Computed values

orthorhombic Ta4Nb4MnFe (Cmmm, orthorhombic), uniaxial [010] strain of +1.6%; r²SCAN; unit cell dimension a 4.470 Å; b lattice parameter 16.50 Å; c 4.472 Å; ρ 12.14 g/cc; mean distance to the closest neighbouring atom 2.739 Å; shortest center-to-vertex distance in the Fe coordination polyhedron 2.699 Å